Simulation summary

| Compound | System | Method | Remark | Result |
|---|---|---|---|---|
| normal As–As bond in the vicinity of the GaAs(001)/Al2O3 interface (GaAs with As termination) | 1.0 Å into the GaAs from interface 1, the upper As-terminated (001) face of GaAs against Al2O3, total charge 0, reaction: As-As + NH3 → As-NH2 + H-As | r²SCAN+rVV10 | one path at one site in one model; not checked against measurements | initial-state energy relative to the isolated neutral site and gas-phase NH3 -0.99 eV; E_TS relative to neutral site + NH3(g) 0.95 eV |
| a regular Si-O bond near the interface of SiO2 on the polar faces of 4H-SiC (model 3) | 0.2 Å into the amorphous SiO2 from interface 1, the Si face, (0001), of 4H-SiC against SiO2, total charge 0, reaction: Si-O + NH3 → Si-NH2 + H-O | r²SCAN+rVV10 | one path at one site in one model; the bonds that change differ from those named; not checked against measurements | initial-state energy relative to the isolated neutral site and gas-phase NH3 -0.77 eV; E_TS relative to neutral site + NH3(g) 1.28 eV; FS energy referenced to the separated reactants, neutral site and gas-phase NH3 0.23 eV |